DFT results

| Compound | Space group | Case | Method | Remark | Smallest-magnitude principal value of the ¹³C hyperfine tensor [MHz] | A(¹³C) principal value (second largest in magnitude) [MHz] | A(¹³C) principal value (largest in magnitude) [MHz] | Core-polarization correction to the ¹³C Fermi-contact hyperfine coupling [MHz] |
|---|---|---|---|---|---|---|---|---|
| C | Fd-3m | Mg on C's site next to Si on C's site, charge +1, spin 1/2, about Cs symmetry, nucleus: C with 3 C at 1.52 to 1.53 Å and 1 Si at 1.82 Å, 4.18 Å from the atom with the most spin | hybrid DFT (HSE06) | probably depends on the cell's size | 9.94 | 10.1 | 40.1 | -11.4 |
| beta-SiC | - | substitutional silver on the silicon site, 3C polytype, charge -2, spin 1/2, about C3v symmetry, nucleus: C with 4 Si at 1.87 to 1.91 Å, 2.9 Å from the atom with the most spin, mean of 3 alike | hybrid DFT (HSE06) | - | 11.6 | 11.7 | 21.7 | -3.34 |